Computed values

A Zn atom (bonded to 4 O at 1.88 to 2.34 Å) in InGaZnO4 in a low-density amorphous state at 4.75 g/cm³ (defect-free, quenched sample 8) was studied in HSE06 on r2SCAN geometries (remark: such values missed their lab check; a learned potential made the glass; the sign means little, as η is near 1), where its ⁶⁷Zn quadrupole coupling constant (C_Q) equals -38.3 MHz.